Computed values

We ran r2SCAN+rVV10 on host Al-O bond close to the interface of an amorphous Al$_2$O$_3$ film on amorphous InGaZnO$_4$ (0.3 Å into the amorphous InGaZnO4 from interface 1, total charge 0, reaction: among the atoms of Al-O + HF, a step that breaks In-O, In-O, In-O, In-O, In-O, O-Al and O-H and forms In-F, In-O, In-O, In-O, In-O, O-Al and O-H) (remark: one path at one site in one model; may include a change elsewhere in the stack; not checked against measurements) and found that its IS energy referenced to the separated reactants, neutral site and gas-phase HF is -1.08 eV and its energy change from the isolated neutral site and gaseous HF to the final state is -0.85 eV.
We ran HSE on host Hf-O bond close to the interface of an amorphous HfO$_2$ film on amorphous In$_2$O$_3$ (2.0 Å into the amorphous HfO2 from interface 1, total charge 0, reaction: among the atoms of Hf-O + HF, a step that breaks O-H and forms O-H) (remark: one path at one site in one model; an end point may not be fully relaxed; not checked against measurements) and found that its IS energy referenced to the separated reactants, neutral site and gas-phase HF is -0.73 eV and its energy change from the isolated neutral site and gaseous HF to the final state is -0.24 eV.
We ran r²SCAN on an O vacancy near the interface of HfO$_2$/SiO$_2$ on the (001) surface of Si (0.7 Å into the amorphous SiO2 from interface 1, the upper (001) face of Si against SiO2, total charge 0, reaction: Si-Si + HF → Si-F + H-Si) (remark: one path at one site in one model; an end point may not be fully relaxed; the reactants have a lower arrangement; not checked against measurements) and found that its IS energy referenced to the separated reactants, neutral site and gas-phase HF is -0.27 eV.
We ran HSE on near-interface oxygen vacancy in a-SiO$_2$/a-InGaZnO$_4$, structural model 2 (5.4 Å into the amorphous SiO2 from interface 1, total charge 0, reaction: Si-Si + HF → Si-F + H-Si) (remark: one path at one site in one model; not checked against measurements) and found that its IS energy referenced to the separated reactants, neutral site and gas-phase HF is -0.29 eV, its relative energy of the transition state (zero: separated neutral site and HF gas molecule) is 1.80 eV and its energy change from the isolated neutral site and gaseous HF to the final state is -1.02 eV.
We ran HISS on regular Si-Si bonding site near the interface of Si(001) with Si$_4$O$_5$N$_2$ (0.1 Å into the amorphous Si4O5N2 from interface 2, total charge 0, reaction: Si-Si + HF → Si-F + H-Si) (remark: one path at one site in one model; the reactants have a lower arrangement; not checked against measurements) and found that its IS energy referenced to the separated reactants, neutral site and gas-phase HF is 0.32 eV.
When host Hf-O bond close to the interface of an amorphous HfO$_2$ film on amorphous InGaZn$_4$O$_7$ (1.7 Å into the amorphous HfO2 from interface 2, total charge 0, reaction: among the atoms of Hf-O + HF, a step that breaks In-F, Zn-F, Hf-O, Hf-O and O-H and forms Zn-O, O-H, Hf-F and Hf-F) is calculated with r²SCAN (remark: one path at one site in one model; may include a change elsewhere in the stack; not checked against measurements), the IS energy referenced to the separated reactants, neutral site and gas-phase HF is -0.59 eV and the energy change from the isolated neutral site and gaseous HF to the final state is 0.37 eV.